Calculations on Ni substituting for Co in Fe9Co2Pt in P4/mmm (1 in 4) with HSE03 yield a D(E) averaged from about 0.4 eV below to about 0.4 eV above EF of 0.335 states/eV per atom, a spin polarisation near the Fermi level of -36.83 %, a total spin magnetic moment of the cell of 59.99 μ_B and a maximum atom-resolved spin moment of 3.207 μ_B.